formula & symmetry & case & functional & remark & N(E) within ~0.4 eV of E$_F$ [states/eV per atom] \\
\hline
GaSiTe$_4$ & I-4, #82 & zinc incorporated on the gallium sublattice (Zn$_{Ga}$), sublattice concentration 1/8 & HSE06 & doubtful: the cells may differ in a second way, such as a distortion that only some of them made, so their differences needn't come from the stated change & 0.506 \\
scandium telluride (ScTe) & P6$_3$/mmc, #194 & tantalum incorporated on the scandium sublattice (Ta$_{Sc}$), sublattice concentration 1/16 & r²SCAN & - & 0.676 \\
β1-Ni$_3$Si & - & - & LDA & - & 0.640 \\
Mg-Au-In compound Mg$_3$Au$_{12}$In & P4/mmm, #123 & - & SCAN+rVV10 & - & 0.316 \\